Calculated properties

intermetallic Sr4Al5Zn [Amm2, No. 38] was studied in DFT-PBEsol (remark: doubtful: it relaxed to a cell whose proportions differ from the given one's by over 8%; without LO-TO splitting), where its maximum zone-center phonon frequency (no LO-TO splitting) equals 314 cm-1.